Task: estimate the DFT-r2SCAN result for an indium atom occupying an antimony lattice site in geversite (PtSb₂) (1-in-16 replacement) (remark: doubtful: it includes the strain energy of another functional's geometry).
Answer: substitution energy 0.70 eV

Task: estimate the SevenNet-0 (machine-learned potential) result for a titanium atom occupying a vanadium lattice site in VCoNiSi₃ (R3m) (1-in-4 replacement).
Answer: substitution energy -1.13 eV